First-principles data

Task: estimate the r2SCAN+rVV10 result for Sb2Ga2S3Te3 (R3m).
Answer: average volume per atom 25 Å³/atom

Task: estimate the hybrid DFT (HSE06) result for Rb2LaReN4 (I-4) (at 1 GPa).
Answer: average volume per atom 21 Å³/atom

Task: estimate the DFT (LDA) result for GeSi8C (R3m).
Answer: average volume per atom 18 Å³/atom

Q: What does AM05 give for tetragonal Ca2Au4GaGe3 (P-4m2) (at 4 GPa)?
A: The average volume per atom is 19 Å³/atom.